compound, case, theory, remark, shortest O–Hf bond length [Å], longest O–Hf bond length [Å], r(O_surf–Hf_ads) [Å]
"hydroxylated monoclinic HfO2(-111), with 2.3 terminal OH and 2.3 bridging OH per nm²", "surface O atom (bonded to 2 Hf, and to Hf of the adsorbate; 0.6 Å below the adsorbate-free surface's top heavy atom) beside the adsorbed product of the step O-H* + HfI4 → O-HfI3* + HI, coverage 0.76 per nm²", r²SCAN+rVV10, the product may have lower forms, 2.15, 2.16, 1.98